DFT results

At the LDA level, the (010) facet of AuInSr (Pnma, orthorhombic) (d_slab = 4.7 Å) (remark: doubtful: it includes the strain energy of another functional's geometry) shows a surface energy γ of 1.01 J/m².
According to r2SCAN, the (010) facet of CoFe2Se4 (C2/m, monoclinic) (d_slab = 8.7 Å) (remark: doubtful) has a net magnetization of 0.60 Bohr magnetons per atom.
At the HSE06 level, a (11-20) surface slab of Ag5Al (~9 Å slab cut parallel to {110} of the cubic parent structure, with Cd occupying the outermost Ag sites) shows a vacuum work function of 4.00 eV.
At the HSE06 level, Br substituting for O (site 3 of 4) in Ba4Zr3O10 (I4/mmm) (1 in 20) (remark: doubtful: it includes the strain energy of another functional's geometry) shows a substitution energy of 4.50 eV.
According to PBEsol, the (10-10) surface of CoNiGe (P-62m) (22.8 Å film) (remark: doubtful) has a net magnetization of 0.09 Bohr magnetons per atom.
According to HSE06, the (010) facet of ordered ZnS0.2Se0.4Te0.4 (Cm, monoclinic) (d_slab = 6.1 Å) has a mean nearest-neighbour distance of 2.413 Å, a height difference between the highest and lowest nuclei in the film of 4.700 Å and a smallest interatomic separation of 2.279 Å.
According to r2SCAN, Hf2Sn2TaW3 (Cm, monoclinic) (remark: doubtful: it includes the strain energy of another functional's geometry) has a formation enthalpy of -0.04 eV/atom.
At the LDA level, the neutral cadmium vacancy (next to 1 S and 3 Se) in ordered Cd0.5Hg0.5S0.25Se0.75 (Pm, monoclinic) (32 atoms/cell) shows a calculated gap between the highest occupied and lowest unoccupied levels of 0.000 eV.
At the HSE06 level, AgCdCuS2SiTe2 (C2, monoclinic) shows a mean atomic volume of 25.2 Å³/atom.
According to PBEsol, the neutral nitrogen vacancy (site 6 of 8) in ordered Sc0.125In0.125Al0.75N (P3m1, trigonal) (64 atoms/cell) (remark: doubtful) has a total spin moment ms of the cell of 0.364 μ_B and a maximum local spin moment of 0.018 μ_B.
According to PBEsol, a (100) film of BaMgAu2Zn (about 9 Å thick, with Cd for the outermost Au) has an average DOS within approximately ±0.2 eV of the Fermi level of 0.624 states/eV per atom.
According to TM, a neutral antimony-on-arsenic antisite defect in AsSb3Te3 (C2/m, monoclinic) (vs. pure elements, 42 atoms/cell) (remark: doubtful: it includes the strain energy of another functional's geometry) has an E_form of -0.17 eV.
According to r2SCAN+rVV10, the (100) facet of LaNi2Si2 (P4/nmm, tetragonal) (d_slab = 4.0 Å) has an average DOS within approximately ±0.2 eV of the Fermi level of 0.622 states/eV per atom.
According to TM, the (010) facet of Al2O6SrTi (C2/c, monoclinic) (d_slab = 11.0 Å) (remark: doubtful: it includes the strain energy of another functional's geometry) has a surface energy γ of 2.13 J/m².
According to AK13, gallium incorporated on the nickel sublattice in CaF6NiRb2 (Fm-3m, cubic) (sublattice concentration 1/4) has a calculated max. energy gap near EF of 2.228 eV and a calculated gap between the highest occupied and lowest unoccupied levels of 0.000 eV.
According to r2SCAN, the (100) facet of AlAs5BGa3 (Imm2, orthorhombic) (d_slab = 7.7 Å) has a surface energy γ of 0.71 J/m².
At the PBEsol level, Ca2H6Ru (Fm-3m, cubic) shows a mean atomic volume of 10.0 Å³/atom.
At the PBEsol level, ordered CuInTe1.5S0.5 (C2, monoclinic) shows a formation enthalpy of -0.27 eV/atom.
At the TM level, HfRhSi (Pnma, orthorhombic) shows a formation enthalpy of -1.16 eV/atom.
According to MACE-MPA-0 (machine-learned potential), ordered Sr0.5Ca0.5Ge2O5 (P1, triclinic) (remark: doubtful) has an energy of mixing ΔE_mix (reference states: CaGe2O5 and SrGe2O5, both in space group P-1) of 1.110 meV atom⁻¹.
According to SG4, the (100) facet of Nb6PdV (I4/mmm, tetragonal) (d_slab = 11.4 Å) has a vacuum work function of 4.30 eV.
According to PBEsol+DMFT, the neutral rhodium vacancy in Co2Fe3Rh (P4/mmm, tetragonal) (24 atoms/cell) has a maximum long-time d-shell magnetic moment in the paramagnetic phase of 2.651 μ_B and a largest unscreened (instantaneous) d-shell local moment of 2.849 μ_B.
At the HSE06 level, platinum incorporated on the copper sublattice in cuprite cuprous oxide (sublattice concentration 1/16) (remark: doubtful: it includes the strain energy of another functional's geometry) shows a substitution energy of 1.27 eV.
At the HISS level, CaLa5Mg4 (P4/mmm, tetragonal) shows an average DOS within approximately ±0.2 eV of the Fermi level of 0.877 states/eV per atom.